Hf9Pb2C8 in R-3m, No. 166 | r²SCAN+rVV10 | total magnetic moment per atom 0.00 Bohr magnetons per atom
CoRhGe in Pnma, No. 62 | r²SCAN | E_f -0.24 eV atom⁻¹